Simulation summary

When the Cl_Cu-H_i pair in cubic Cu (copper) in Fm-3m (cell with 108 lattice sites, defect–defect distance 3.11 Å, 3 bridging host atoms, H 6-fold coordinated to Cu) is calculated with r2SCAN, the shortest H-Cu distance is 1.79 Å.